The initial uptake of (1,3-cyclohexadiene)(p-cymene)ruthenium after the inhibitor bis(dimethylamino)dimethylsilane (100 Pa; a full layer wherever it stays) on bare Ru(0001) versus amorphous SiO2 with 4.1 OH per nm² (precursor at 10 Pa) was studied in transition-state theory on optB88-vdW//r²SCAN+rVV10 (no better than guessing on published processes) (remark: r2SCAN+rVV10 missed its lab check on sticking probabilities; first steps on ideal surfaces, not a film's selectivity; one patch of a glass that a learned potential made; the limits are for a further step that takes 1 s or no time; the slab has a lower form; this approach missed its lab check on selectivity; uptake on Ru(0001) may be too high; uptake on SiO2 is rough), where its lower limit of log_10[R_uptake(Ru(0001))/R_uptake(SiO2)] at 150 °C equals -4.6, its lower limit of log_10[R_uptake(Ru(0001))/R_uptake(SiO2)] at 250 °C equals -3.6, its lower limit of log_10[R_uptake(Ru(0001))/R_uptake(SiO2)] at 350 °C equals -3.0, its maximum log10 ratio of uptake rates, Ru(0001) over SiO2, at 150 °C (upper bound) equals 6.1, its maximum log10 ratio of uptake rates, Ru(0001) over SiO2, at 250 °C (upper bound) equals 7.5 and its maximum log10 ratio of uptake rates, Ru(0001) over SiO2, at 350 °C (upper bound) equals 7.5.